HISS run on HfAuCu4 [F-43m], Nb substituting for Hf, 1 in 4 finished: density of states within about 0.4 eV of the Fermi energy = 0.329 states/eV per atom
BLYP run on tetragonal Si2C [I41/amd], (110) facet, film thickness 5.7 Å (remark: doubtful: it includes the strain energy of another functional's geometry) finished: surface energy = 1.7 J/m²
RS-DDH run on K2NiF4-type Ca2SiO4 [I4/mmm] finished: calculated largest Eg near the Fermi energy = 7.217 eV, calculated energy separation between the highest filled and lowest empty states = 7.217 eV
HSE06 run on trigonal ordered ZnS0.25Se0.75 [P3m1], neutral Zn on the S site (ZnS), 32-atom host supercell finished: calculated largest Eg near the Fermi energy = 1.133 eV
r²SCAN run on tetragonal Al2CO [I-42d] finished: electron effective mass m* = 0.38 m₀
r²SCAN+rVV10 run on tetragonal ordered CdSe0.5Te0.5 [P4/nmm], substitutional Ga on the Cd site (GaCd) (next to 1 Se and 5 Te), 12.5% Ga doping finished: a = 4.124 Å, c = 11.81 Å, ⟨d⟩ from the doped site to its 6 NNs = 2.955 Å, per-atom volume change ΔV/V0 = -1.019 %
MACE-MPA-0 (machine-learned potential) run on hexagonal Mn6Ge2P [P-62m] finished: polycrystalline shear modulus in the Voigt-Reuss-Hill approximation = 67.03 GPa, isotropic Young's modulus in the Voigt–Reuss–Hill (VRH) scheme = 170.3 GPa, elastic tensor component C11 = 224.1 GPa, elastic tensor component C12 = 80.06 GPa, elastic tensor component C13 = 100.5 GPa, elastic tensor component C33 = 133.2 GPa
r²SCAN run on tetragonal Mg3BN3 [P4/mmm], (110) facet, film thickness 6.5 Å finished: VBM depth below vacuum = 4.0 eV
WC run on monoclinic Ti2CoIn [C2/m], (110) facet, film thickness 9.0 Å finished: work function = 2.8 eV
GGA-PBEsol run on tetragonal ordered Mg0.75Cd0.125Zn0.125S [P4/mmm], substitutional Bi on the S site (BiS) (next to 6 Mg), on 1 of 16 sublattice sites (remark: doubtful) finished: net spin magnetization integrated over the cell = 0.259 Bohr magnetons, maximum local spin moment = 0.080 Bohr magnetons
r²SCAN run on rhombohedral ordered Sr0.5Ca0.5F [R-3m] finished: calculated bandgap energy = 0.0 eV
GGA-PBEsol run on rhombohedral Y4Zn3Sn [R-3m], substitutional Zr on the Y site (ZrY) (next to 1 Sn, 6 Y and 7 Zn), on 1 of 16 sublattice sites finished: a = 5.017 Å, c = 24.80 Å, ⟨d⟩ from the doped site to its 14 NNs = 3.203 Å, per-atom volume change ΔV/V0 = -1.229 %